Simulation summary

With RPBE on r2SCAN+rVV10 geometries, we obtain for one Re atom on free-standing pristine monolayer 1T-HfSe2 (remark: not checked against measurements) a barrier to pass through the sheet from where it lands of 1.14 eV.
Calculations on a surface Al atom (bonded to 6 Al, and to N of the adsorbate; 0.3 Å above the adsorbate-free surface's top heavy atom) beside intact adsorbed NH3 on bare Al(111) (coverage 0.91 per nm²) with r2SCAN ΔSCF on r2SCAN+rVV10 geometries (remark: its lab check passed, but had no case like this) yield a core-level Al 2p3/2 binding energy (from the Fermi level, calibrated to one measured line) of 73.11 eV, a core-level Al 2p3/2 binding-energy shift (relative to the substrate's own line) of 0.46 eV, an initial-state part of the Al 2p3/2 shift (relative to the substrate's own line) of 0.44 eV and a final-state (screening) part of the Al 2p3/2 shift (relative to the substrate's own line) of 0.02 eV.
Calculations on a freestanding (111)-oriented HfO$_{2}$ thin film 2 cation layers thick, cut from the ferroelectric orthorhombic Pca2_1 phase (polar axis ∥ c, 4 (O → 2 F)/45 Å² on each face, +/− faces defined by as-cut P) with LDA on r2SCAN+rVV10 geometries (remark: not checked against measurements; the film left that phase as it relaxed, and what it became depends on the search; the phase may yet survive in DFT) yield an excess energy per surface area (mean of both faces, relative to the crystal and free HF and H2O at 0 K) of -1.097 J/m², an energy relative to the bulk monoclinic (P21/c) phase and free HF and H2O at 0 K of -720.6 meV per cation, an energy change from the bare film (per O replaced by 2 F, taking up HF and giving off H2O, negative if favorable) of -1.838 eV and a vacuum level at the polarization's positive face minus that at its negative face of -0.24 eV.
With r2SCAN ΔSCF on r2SCAN+rVV10 geometries, we obtain for a C atom (bonded to 3 H and C; one of 2 alike) of intact adsorbed 3-hexyne on (0001) surface of ruthenium with every fcc hollow occupied by one hydrogen atom (at a coverage of 0.99/nm²) (remark: its lab check passed, but had no case like this; at best metastable, as a reacted form is lower; a bond of the surface opens) a core-level C 1s binding energy (from the Fermi level, calibrated to one measured line) of 284.60 eV.
With DD-PBE0 on HSE06 geometries, we obtain for interstitial silicon in α-quartz silicon dioxide (P3$_{2}$21) (charge +1, spin 1/2, about C1 symmetry, nucleus: O with 2 Si at 1.59 to 1.60 Å, part of the defect, 3.18 Å from the atom with the most spin) (remark: the state is in doubt) an isotropic ¹⁷O hyperfine coupling a of -6.70 MHz, an axial ¹⁷O hyperfine coupling b (A∥ = a + 2b) of -2.52 MHz, a quadrupole coupling eQVzz/h of ¹⁷O of -4.95 MHz and a net spin on the atom (in its Voronoi cell) of 0.011 electrons.
Calculations on a Zn atom (bonded to 4 O; 3.15 Å from the defect) at interstitial H (charge -1; as H on metal; nearest metals Zn at 1.7 Å, Zn at 1.8 Å, Ga at 3.0 Å, Ga at 3.0 Å and Zn at 3.2 Å) in am-InGaZnO$_{4}$ with HSE06 on r2SCAN geometries (remark: such values missed their lab check; a learned potential made the glass; usually not the lowest form at this charge) yield a quadrupole coupling C_Q of ⁶⁷Zn of 16.3 MHz.
With rev-vdW-DF2, we obtain for SiH2Cl adsorbed on Si-terminated CoSi2(111) precovered with 4.0 (Cp) per nm² (1.49 nm² cell) (remark: this method missed its lab check on clean surfaces; the surface itself rearranges) a formation energy (against SiH4(g), HCl(g) and H2(g)) of -1.30 eV.
With transition-state theory on r2SCAN+rVV10, we obtain for butanethiol adsorbed on bare Cu(110) (1.08 nm² cell) a Arrhenius activation energy of molecular desorption (250 °C) of 1.31 eV, a log10 of the prefactor of molecular desorption in s⁻¹ (250 °C) of 17.4, a log10 of the rate constant of molecular desorption in s⁻¹ (150 °C) of 1.8, a log10 of the rate constant of molecular desorption in s⁻¹ (250 °C) of 4.8, a log10 of the rate constant of molecular desorption in s⁻¹ (350 °C) of 6.8 and a log10 of the rate constant of molecular desorption in s⁻¹ (450 °C) of 8.2.
With r²SCAN, we obtain for In on Al's site in YAl3N4 (Cm) (an ordered alloy, on the 2a site with 4 N neighbours at a mean 1.96 Å) (remark: this charge state isn't settled) a Bader charge of the In atom (defect charge +1) of 1.50 e.
Calculations on the reaction MoO2Cl2 → MoO2Cl* + Cl* on bare Ir(111) (1.02 nm² cell, gas at 10 Pa) with transition-state theory on rev-vdW-DF2//r2SCAN+rVV10 (remark: this method missed its lab check on sticking probabilities; a higher saddle may lie on the way; the adsorbed molecule has a nearly broken bond; the product can fall back, so it assumes a further step that takes 1 s) yield a log10 of the net rate per site in s⁻¹, ignoring competing reactions (150 °C) of 2.9, a log10 of the net rate per site in s⁻¹, ignoring competing reactions (250 °C) of 2.4, a log10 of the net rate per site in s⁻¹, ignoring competing reactions (350 °C) of 1.7 and a log10 of the net rate per site in s⁻¹, ignoring competing reactions (450 °C) of -0.2.
With vdW-DF2, we obtain for CH$_{3}$F on unpassivated TiN(100) (molecular adsorbate, areal density 0.86 nm⁻²) (remark: the same calculation in r2SCAN+rVV10 missed its lab check; the program warned about an electronic state) an adsorption energy (negative if bound) of -0.41 eV.
Calculations on substitutional N on the O site in amorphous In-Ga-O (In:Ga = 1:2) (on a fourfold-coordinated O site with Ga (1.93, 1.95, 1.97 Å) and In (2.15 Å) neighbors in the pristine host) with r²SCAN (remark: a learned potential made the glass; not checked against measurements, and a related check on crystals missed; one site in one model; may include the glass's own relaxation; includes a lasting rearrangement of the glass) yield a transition level above valence band (+1/-1) of 1.29 eV.
With PBEsol on HSE06 geometries, we obtain for interstitial oxygen adjacent to interstitial oxygen in monoclinic zirconium oxide (charge +1, spin 1/2, about C1 symmetry, nucleus: Zr with 8 O at 2.05 to 2.83 Å, 2.83 Å from the atom with the most spin) (remark: the isotropic part lacks core polarization) an axial ⁹¹Zr hyperfine coupling b (A∥ = a + 2b) of -3.12 MHz.
Calculations on S on Si's site in diamond cubic Si (Fd-3m) (charge +1, spin 1/2, about C3v symmetry, nucleus: Si with 4 Si at 2.36 Å, 5.87 Å from the atom with the most spin, mean of 9 alike) with HSE (remark: the isotropic part lacks core polarization) yield an isotropic ²⁹Si hyperfine coupling a of -12.8 MHz and an axial ²⁹Si hyperfine coupling b (A∥ = a + 2b) of -0.42 MHz.
Calculations on an O atom (bonded to 2 In and 2 Zn; 3.42 Å from the defect) at an O vacancy (charge 0; the missing O was bonded to 2 In, 1 Ga and 1 Zn; nearest metals In at 1.6 Å, In at 2.0 Å, Zn at 2.5 Å, Ga at 2.8 Å and Zn at 3.6 Å) in amorphous In-Ga-Zn oxide (In:Ga:Zn = 5:1:3) with r²SCAN (remark: not checked against measurements; a learned potential made the glass; with the core hole its sign may differ) yield an initial-state O 1s binding-energy shift (relative to its element's mean in the defect-free film) of -0.23 eV and an initial-state O 1s binding-energy shift (relative to the same atom without the defect) of -0.06 eV.
Calculations on the reaction Ir(CH3C(O)CHC(CH2)O)(acac)2* → Ir(acac)2* + CH3C(O)CHC(CH2)O* on Si-terminated IrSi(011) (axes b < a < c) (acac: acetylacetonate) with rev-vdW-DF2 (remark: this method puts whole depositions too far uphill) yield a reaction energy (each species adsorbed separately) of -2.27 eV.
Calculations on the gas-phase reaction BCl2(NHMe) → BCl2 + NHMe with ωB97M-V//PBE0-D3(BJ) (remark: not checked against measurements) yield a bond dissociation enthalpy at 298 K of 553.1 kJ/mol, a Gibbs energy of reaction at 298 K and 1 bar of 499 kJ/mol, a Gibbs energy of reaction at 500 K and 1 bar of 462 kJ/mol and a Gibbs energy of reaction at 700 K and 1 bar of 426 kJ/mol.
Calculations on dissociative electron ionisation of isolated Pt(CO)$_{2}$(OH$_{2}$) (products: Pt(CO)$_{2}$, H$_{2}$O⁺, 2 e⁻) with PBE0-D3(BJ)//ωB97X-D3(BJ) (remark: not checked against measurements) yield a thermochemical threshold energy at 0 K of 12.54 eV.
With ωB97X-D3(BJ), we obtain for the gas-phase ligand exchange Si(CH3)3(N(CH3)2) + AlH3 → SiH(CH3)3 + AlH2(N(CH3)2) an activation entropy at 298 K and 1 bar (from separated reactants, singlet path) of -184.5 J/(mol K) and a zero-point contribution to the activation enthalpy (from separated reactants, singlet path) of 17.2 kJ/mol.
Calculations on the reaction Hf* + TMEDA(g) → Hf(TMEDA)* (TMEDA = tetramethylethylenediamine) at the added Hf atom (originally bonded to 6 F) on HfF$_{4}$(100) with one added HfF$_{4}$ unit (1.52 nm² supercell) with ωB97M-V//r2SCAN+rVV10 (remark: not checked against measurements) yield a reaction energy of the ligand's uptake of -3.04 eV.
Calculations on the reaction SiH3F* → SiH3* + F* on Si-terminated Mo5Si3(110) with harmonic transition-state theory on r2SCAN+rVV10//rev-vdW-DF2 (remark: the same calculation in rev-vdW-DF2 missed its lab check on barriers; it probably has a faster way to split) yield a log10 of the forward rate constant in s⁻¹ (200 °C) of -0.8, a log10 of the forward rate constant in s⁻¹ (300 °C) of 1.6, a log10 of the forward rate constant in s⁻¹ (400 °C) of 3.2, a log10 of the backward rate constant in s⁻¹ (300 °C, per site at unit coverages) of 0.9 and a log10 of the reaction probability per collision from the gas (300 °C) of -2.8.
Calculations on Pca2₁ HfO$_{2}$ with 12.5% Bi on cation sites, compensated by vacancies on 3.12% of O sites (cell and ions relaxed to zero stress, single Hf$_{28}$Bi$_{4}$O$_{62}$ SQS cell) with r2SCAN+rVV10 yield a mean Bader charge of Bi of 1.97 e, a mean Bader charge of Hf of 2.72 e and a mean Bader charge of O of -1.36 e.
Calculations on the gas-phase reaction AlH2(dmap) → AlH2(CH3N(CH2)CH3) + CH3CHO (dmap: 1-dimethylamino-2-propoxide) with r2SCAN-D4//PBE0-D3(BJ) (remark: not checked against measurements) yield a reaction enthalpy at 298 K of 249.4 kJ/mol.
Calculations on the gas-phase dissociative ionization e⁻ + PCl2(OEt) → PCl(OEt) + Cl⁺ + 2 e⁻ with B2GP-PLYP-D3(BJ)//ωB97X-D3(BJ) (remark: not checked against measurements) yield a thermochemical threshold energy at 0 K of 16.39 eV.
Calculations on the elementary step SiCl$_{2}$N(CH$_{3}$)$_{2}$* → SiClN(CH$_{3}$)$_{2}$* + Cl* over the silicon-terminated (021) facet of C49-phase TiSi$_{2}$ (axis convention a < c < b) with harmonic transition-state theory on rev-vdW-DF2 (remark: this method missed its lab check on barriers; the barrier may be too low, as DFT didn't follow the whole path) yield a log10 of the forward rate constant in s⁻¹ (200 °C) of 11.4, a log10 of the forward rate constant in s⁻¹ (300 °C) of 11.5, a log10 of the forward rate constant in s⁻¹ (400 °C) of 11.6 and a log10 of the backward rate constant in s⁻¹ (300 °C, per site at unit coverages) of 6.0.
With PBEsol ΔSCF on r2SCAN+rVV10 geometries, we obtain for a surface Al atom (bonded to 5 O; 0.6 Å below the adsorbate-free surface's top heavy atom) beside reacted Ta(NMe2)5 (split into C8H24N4Ta (on Al and O) and C2H6N (on Al)) on clean α-Al$_{2}$O$_{3}$(0001) (at a coverage of 0.73/nm²) (remark: its lab check passed, but had no case like this; its calibration, in a metal, may not carry over; other products may be lower) a core-level Al 2p3/2 binding energy (from the vacuum level of the adsorbate-free surface, calibrated to one measured line) of 78.01 eV.
With CCSD(T)//ωB97X-D3(BJ), we obtain for the gas-phase dissociative electron attachment e⁻ + MgCl(SMe) → Mg(SMe) + Cl⁻ (remark: not checked against measurements) a thermochemical threshold energy at 0 K of 1.26 eV.
Calculations on SiH$_{2}$I$_{2}$* → SiHI$_{2}$* + H* on the Si-terminated tetragonal WSi$_{2}$(112) surface with harmonic transition-state theory on optB88-vdW//rev-vdW-DF2 (remark: the same calculation in rev-vdW-DF2 missed its lab check on barriers) yield a log10 of the forward rate constant in s⁻¹ (200 °C) of 10.7, a log10 of the forward rate constant in s⁻¹ (300 °C) of 11.0, a log10 of the forward rate constant in s⁻¹ (400 °C) of 11.3, a log10 of the backward rate constant in s⁻¹ (300 °C, per site at unit coverages) of -0.2 and a log10 of the reaction probability per collision from the gas (300 °C) of -0.3.
With r²SCAN, we obtain for C-doped Σ3 (111)[1$\bar{1}$0] symmetric tilt grain boundary in bcc W (0.70 nm² per solute atom) (remark: not checked against measurements) a free-surface segregation energy from an interstitial site in bulk W (negative if bound) (solute at its most stable site on either fracture surface) of -2.09 eV.
Calculations on the reaction MoO2Cl2* + BH2* → MoO2Cl* + BH2Cl* on Mo(321) with harmonic transition-state theory on RPBE//rev-vdW-DF2 (remark: only an estimate, as no saddle converged; further bonds break past the saddle) yield a log10 of the forward rate constant in s⁻¹ (200 °C, per site at unit coverages) of -4.1, a log10 of the forward rate constant in s⁻¹ (300 °C, per site at unit coverages) of -1.1, a log10 of the forward rate constant in s⁻¹ (400 °C, per site at unit coverages) of 0.9 and a log10 of the backward rate constant in s⁻¹ (300 °C, per site at unit coverages) of 5.8.
With r2SCAN-D4//ωB97X-D3(BJ), we obtain for the Br-loss channel forming TaBr$_{4}$⁻ in DEA to gaseous TaBr$_{5}$ (remark: not checked against measurements) a thermochemical threshold energy at 0 K of 1.02 eV.
Calculations on Si-doped polar orthorhombic ZrO$_{2}$ (Pca2₁) with Si on 6.25% of cation sites (-1% biaxial strain relative to the polar phase's (111) plane, lowest-energy orientation for this phase, one Zr$_{30}$Si$_{2}$O$_{64}$ SQS cell) with GGA-PBEsol (remark: not checked against measurements) yield a shortest edge of the pseudocubic cell of 5.022 Å, a middle edge of the pseudocubic cell of 5.030 Å and a longest edge of the pseudocubic cell of 5.265 Å.